[HSE] scheelite-type ZrGeO4, +1.5% (001) biaxial strain, out-of-plane dimension fixed: mean nearest-neighbour distance = 1.846 Å, d_min(O–first shell) = 1.782 Å, longest O bond length in the first coordination shell = 1.782 Å
[r²SCAN] RuCu8 (I4/mmm), in the unit cell of RuNi8: mean nearest-neighbour distance = 2.456 Å, mean bond length between the Cu site and its 12 nearest neighbours = 2.493 Å
[r²SCAN] AgGeP (R3m), in the unit cell of NaGeP: mean nearest-neighbour distance = 2.602 Å, mean bond length between the Ag site and its 14 nearest neighbours = 3.364 Å
[r²SCAN] TiCo2In (Fm-3m), in the unit cell of HfCo2In (remark: doubtful): mean nearest-neighbour distance = 2.690 Å, mean bond length between the Ti site and its 8 nearest neighbours = 2.690 Å